First-principles data

antipolar orthorhombic (Pbca) ZrO2 doped with 12.5 cat.% Al, charge-compensated by oxygen vacancies on 3.12% of the O sites, +2% biaxial strain relative to the polar phase's (001) plane, lowest-energy orientation for this phase, one Zr28Al4O62 SQS cell; r2SCAN (remark: not checked against measurements); energy difference ΔE w.r.t. the monoclinic (m) film: 108.8 meV per formula unit
tetragonal polymorph of HfO2 (P42/nmc) with 6.25% of its cation sites taken by Al and 6.25% by Ta, +2% biaxial strain relative to the polar phase's (001) plane, lowest-energy orientation for this phase, one Hf28Al2Ta2O64 SQS cell; PBEsol (remark: the same calculation in r2SCAN+rVV10 missed its lab check; the tetragonal cell is distorted, and is tetragonal only on average); energy difference ΔE w.r.t. the monoclinic (m) film: 101.5 meV per formula unit
tetragonal (P42/nmc) ZrO2 with Gd on 12.5% of the cation sites and compensating vacancies on 3.12% of the O sites, clamped to the polar phase's (001) plane at -2% biaxial strain, in its own lowest orientation, one quasi-random Zr28Gd4O62 cell; PBEsol (remark: the same calculation in r2SCAN+rVV10 missed its lab check); energy difference ΔE w.r.t. the monoclinic (m) film: -34.6 meV per formula unit
Mg-doped polar orthorhombic ZrO2 (Pca2₁) with Mg on 6.25% of cation sites and charge-compensating vacancies on 3.12% of O sites, +2% biaxial strain relative to the polar phase's (111) plane, lowest-energy orientation for this phase, one Zr30Mg2O62 SQS cell; HSE06 on r²SCAN+rVV10 geometries (remark: not checked against measurements; the best-oriented polar phase is strongly distorted); energy difference ΔE w.r.t. the monoclinic (m) film: -16.5 meV per formula unit
La-doped tetragonal (P42/nmc) ZrO2 with La on 6.25% of cation sites and compensating vacancies on 1.56% of O sites, +3% biaxial strain relative to the polar phase's (111) plane, lowest-energy orientation for this phase, one Zr30La2O63 SQS cell; r²SCAN+rVV10 (remark: this method missed its lab check; the tetragonal cell is distorted, and is tetragonal only on average); energy difference ΔE w.r.t. the monoclinic (m) film: 14.1 meV per formula unit
tetragonal polymorph of HfO2 (P42/nmc) with 6.25% of its cation sites taken by Al and 6.25% by Nb, +2% biaxial strain relative to the polar phase's (001) plane, lowest-energy orientation for this phase, one Hf28Al2Nb2O64 SQS cell; r2SCAN (remark: the same calculation in r2SCAN+rVV10 missed its lab check; the tetragonal cell is distorted, and is tetragonal only on average); energy difference ΔE w.r.t. the monoclinic (m) film: 89.5 meV per formula unit